Calculated properties

## orthorhombic MoTiGe4 in Cmmm, no. 65
r2SCAN meta-GGA results
E_f: -0.17 eV per atom

## trigonal SnInBaH in P3m1, no. 156
HSE06 hybrid DFT results
E_f: -0.54 eV per atom

## Cd3Zn2Al in Cmmm
PET-OMAD-S (machine-learned potential) results
E_f: 0.11 eV per atom

## GaAl7N4P4 in R3m
DFT (PBEsol) results
E_f: -0.64 eV per atom

## hexagonal Ti4C2SiSn in P-6m2, no. 187
HSE06 hybrid DFT results
remark: doubtful: it includes the strain energy of another functional's geometry
E_f: -0.87 eV per atom

## cubic Zn2Si in Fm-3m, no. 225
vdW-DF2 results
E_f: 0.18 eV per atom

## Y3In2Al in P4/mmm
rMS-RPBEl results
E_f: -0.51 eV per atom

## orthorhombic GaRhLa in Amm2, no. 38
HSE06 hybrid DFT results
remark: doubtful: it includes the strain energy of another functional's geometry
E_f: -0.90 eV per atom

## tetragonal FeLa3Sb in P4mm, no. 99
SCAN results
E_f: -0.52 eV per atom

## Ba2TlVO6 in Fm-3m
HSE06 hybrid DFT results
E_f: -2.24 eV per atom

## hexagonal Sc2S in P6_3mc, no. 186
MACE-MPA-0 (machine-learned potential) results
E_f: -1.24 eV per atom

## CoPtSi2 in Pmn21
DFT (PBEsol) results
E_f: -0.69 eV per atom

## orthorhombic MgCa2SbAs in Cmc2_1, no. 36
OFR2 results
E_f: -1.05 eV per atom

## trigonal CoSrO6Br in P312, no. 149
r2SCAN meta-GGA results
E_f: -1.00 eV per atom

## tetragonal CuCaTeF in P4/nmm, no. 129
DFT (PBEsol) results
E_f: -1.87 eV per atom

## CdZn6S7 in R3m
GAM results
remark: doubtful: it includes the strain energy of another functional's geometry
E_f: -0.63 eV per atom

## trigonal IrLiTe2 in P-3m1, no. 164
r2SCAN meta-GGA results
E_f: -0.62 eV per atom

## tetragonal ZrScO in P4/nmm, no. 129
optB86b-vdW results
E_f: -2.11 eV per atom

## rhombohedral NiPdSi4 in R-3m, no. 166
PET-OMat-S (machine-learned potential) results
remark: doubtful: it relaxed to a cell whose proportions differ from the given one's by over 8%
E_f: -0.26 eV per atom

## KNaAg2Te2 in P-3m1
DFT-LDA results
remark: doubtful: it includes the strain energy of another functional's geometry
E_f: -0.53 eV per atom

## monoclinic In3Tl2P3S3 in Pm, no. 6
DFT (PBEsol) results
E_f: -0.17 eV per atom

## tetragonal Cd3MgTe4 in I-42m, no. 121
HSE06 hybrid DFT results
E_f: -0.71 eV per atom

## tetragonal AlPt6Mg in P4/mmm, no. 123
OFR2 results
E_f: -0.64 eV per atom

## monoclinic CdCa2I2Br4 in C2/m, no. 12
r2SCAN+D3(BJ) results
E_f: -1.95 eV per atom

## Zr6AlGa2N3 in C2/m
SevenNet-0 (machine-learned potential) results
E_f: -1.12 eV per atom

## MoCu3Zn2 in P4/mmm
DFT-LDA results
remark: doubtful: it includes the strain energy of another functional's geometry
E_f: 0.01 eV per atom

## hexagonal In3Ag4Sn in P-6m2, no. 187
HSE06 hybrid DFT results
E_f: 0.05 eV per atom

## tetragonal PdLaMgSi2 in I-4m2, no. 119
r2SCAN+rVV10 results
E_f: -0.80 eV per atom

## tetragonal Al4Co5MnFe2 in I4/mmm, no. 139
r2SCAN+rVV10 results
E_f: -0.37 eV per atom

## Cd3Te2Cl2 in I213
HSE06 hybrid DFT results
E_f: -0.76 eV per atom

## Mg3ZnS2Te2 in Pmm2
PBEsol+D3(BJ) results
remark: doubtful: it includes the strain energy of another functional's geometry
E_f: -0.93 eV per atom

## ScInPbI6 in P312
PET-OMat-S (machine-learned potential) results
E_f: -1.01 eV per atom